Crystal, Symmetry, Method, Result
C8H11N7O5, P-1, r2SCAN+rVV10 shifted to the HSE06 gap, principal refractive index at 589 nm (22° from a) 1.50; refractive index along the c axis at 589 nm 1.90; refractive index at 589 nm in a direction 40° from the b axis 1.96
Mo2O2(PO4)(P2O7), C2/c, r2SCAN+U shifted to the HSE06 gap, index of refraction for 589 nm light polarized perpendicular to the bc-plane 1.60; b-axis refractive index at 589 nm 1.86; refractive index along the c axis at 589 nm 2.03
NaMg2RuH7, P6_3/mmc, r2SCAN shifted to the HSE06 gap, index of refraction at 589 nm for light polarized perpendicular to the c-axis 2.03; refractive index along the c axis at 589 nm 1.94
KVOF3, Pnma, r2SCAN+U shifted to the HSE06 gap, refractive index along the a axis at 589 nm 1.52; b-axis refractive index at 589 nm 1.49; refractive index along the c axis at 589 nm 1.75
SbAsO4, P2_1/c, r2SCAN shifted to the HSE06 gap, b-axis refractive index at 589 nm 2.02; principal index of refraction at λ = 589 nm with vibration direction 6° from c 2.08; refractive index at 589 nm nearly normal to the bc plane 2.14
Rb2TlPuO6, I4/mmm, r2SCAN shifted to the HSE06 gap, index of refraction at 589 nm for light polarized perpendicular to the c-axis 2.21; refractive index along the c axis at 589 nm 2.27
TlLaCu2F8, I422, r2SCAN shifted to the HSE06 gap, index of refraction at 589 nm for light polarized perpendicular to the c-axis 1.62; refractive index along the c axis at 589 nm 1.64
SnP4O11, Cmce, r2SCAN shifted to the HSE06 gap, refractive index along the a axis at 589 nm 1.61; b-axis refractive index at 589 nm 1.64; refractive index along the c axis at 589 nm 1.62
C12H16Br2CuN2O3, P-1, r2SCAN+rVV10 shifted to the HSE06 gap, principal index of refraction at λ = 589 nm with vibration direction 48° from c 1.62; principal refractive index at 589 nm (29° from a) 1.74; principal index of refraction at λ = 589 nm with vibration direction 42° from c 1.78
GeCPH6Cl3, P1, r2SCAN+rVV10 shifted to the HSE06 gap, principal refractive index at 589 nm (46° from a) 1.88; principal index of refraction at λ = 589 nm with vibration direction 48° from c 1.91; refractive index at 589 nm in a direction 29° from the b axis 1.96
K2AmF6, Immm, r2SCAN shifted to the HSE06 gap, refractive index along the a axis at 589 nm 1.48; b-axis refractive index at 589 nm 1.52; refractive index along the c axis at 589 nm 1.54
Na2YUTe4, P2/m, r2SCAN+rVV10 shifted to the HSE06 gap, refractive index along the a axis at 589 nm 2.40; b-axis refractive index at 589 nm 2.53; refractive index at 589 nm normal to the ab plane 2.65
Yb(H2SO4)2(HSO4)2, P-1, r2SCAN+rVV10 shifted to the HSE06 gap, principal index of refraction at λ = 589 nm with vibration direction 50° from c 1.51; refractive index at 589 nm in a direction 10° from the b axis 1.55; principal refractive index at 589 nm (33° from a) 1.58
Sr2CoN2, I4/mmm, r2SCAN shifted to the HSE06 gap, index of refraction at 589 nm for light polarized perpendicular to the c-axis 2.52; refractive index along the c axis at 589 nm 2.79
K2SmHoTe4, P2/m, r2SCAN+rVV10 shifted to the HSE06 gap, refractive index at 589 nm normal to the ab plane 2.60; refractive index along the a axis at 589 nm 2.94; b-axis refractive index at 589 nm 2.94
Li2CdP4O12, Pnma, r2SCAN shifted to the HSE06 gap, refractive index along the a axis at 589 nm 1.62; b-axis refractive index at 589 nm 1.59; refractive index along the c axis at 589 nm 1.60
RbNaAgAs, P21/m, r2SCAN+rVV10 shifted to the HSE06 gap, principal index of refraction at λ = 589 nm with vibration direction 38° from c 2.84; b-axis refractive index at 589 nm 3.40; principal refractive index at 589 nm (52° from a) 3.50
NaVOF4, P2_1/c, r2SCAN shifted to the HSE06 gap, principal index of refraction at λ = 589 nm with vibration direction 19° from c 1.60; principal refractive index at 589 nm (30° from a) 1.68; b-axis refractive index at 589 nm 1.70
Cs3Bi2NpS6, C2/m, r2SCAN+rVV10 shifted to the HSE06 gap, refractive index at 589 nm normal to the ab plane 2.52; refractive index along the a axis at 589 nm 2.70; b-axis refractive index at 589 nm 2.70
K3AgSe2, R-3c, r2SCAN+rVV10 shifted to the HSE06 gap, index of refraction at 589 nm for light polarized perpendicular to the c-axis 1.93; refractive index along the c axis at 589 nm 2.23
C12H8AgF6N6P, P-1, r2SCAN+rVV10 shifted to the HSE06 gap, refractive index at 589 nm in a direction 13° from the b axis 0.83; principal index of refraction at λ = 589 nm with vibration direction 40° from c 1.53; principal refractive index at 589 nm (25° from a) 2.06
Rb2BaPa2O7, I4/mmm, r2SCAN shifted to the HSE06 gap with spin–orbit coupling, index of refraction at 589 nm for light polarized perpendicular to the c-axis 1.87; refractive index along the c axis at 589 nm 1.92
C30H44S4, P-1, r2SCAN+rVV10 shifted to the HSE06 gap, principal index of refraction at λ = 589 nm with vibration direction 48° from c 1.63; refractive index at 589 nm in a direction 36° from the b axis 1.90; principal refractive index at 589 nm (42° from a) 2.02
RaWF6, C2/m, r2SCAN+U shifted to the HSE06 gap, principal refractive index at 589 nm (36° from a) 1.61; b-axis refractive index at 589 nm 1.63; principal index of refraction at λ = 589 nm with vibration direction 48° from c 1.66